Q: What does PBEsol give for LuNbS2O2 (C2, #5)?
A: The calculated bandgap energy is 0.67 eV.